Within PBEsol, Pb3GeO8 (R-3) is found to have a volume of 11.8 A^3/atom. Within r2SCAN, Zr4RuCu (Cmmm) (+1% biaxial strain in the (100) plane) is found to have a volume of 19.4 A^3/atom.